DFT results

## NiAs-type ScTe (space group P63/mmc)
vdW-DF3-opt1 results
remark: doubtful
mean Fermi speed: 3.036 10⁵ m/s